formula, theory, electronic density of states near the Fermi level (within about 0.2 eV) [states/eV per atom]
D1a Ni4Mo, LDA, 0.984